RbH2PO4·H2O (P2_1/c) | DFT (r2SCAN) | electrons per atom (filled shells, Rb 4p) 6.0 | band centre from the valence band top (filled shells, Rb 4p) -7.79 eV | electrons per atom (filled shells, H 1s) 0.4 | band centre from the valence band top (filled shells, H 1s) -6.54 eV | electrons per atom (filled shells, P 3p) 1.1 | band centre from the valence band top (filled shells, P 3p) -4.82 eV